formula & symmetry & system & method & result \\
\hline
TaVO5 & Cc & - & r2SCAN+U & K$_{0}$ 53 GPa \\
spinel MnRh$_{2}$O$_{4}$ & - & temperature: 300 & DFT-HSE06 & relative weight of the four-phonon channel in the scattering of phonons that carry heat, from HSE06-based Boltzmann transport at 300 K 5.7 %; thermal-conductivity-weighted median phonon mean free path at 300 K from HSE06 BTE calculations 174.2 nm \\